DFT results

bare amorphous HfO2, tetrakis(dimethylamido)hafnium adsorbed on a full inhibitor layer of butanethiol (bound by BuSH → C4H9S* + H*; 0.8 per nm²), 1.19 nm² cell by ωB97M-V//r2SCAN+rVV10 (remark: not checked against measurements; one patch of a glass that a learned potential made) -> adsorption energy of the intact molecule, negative when bound -3.61 eV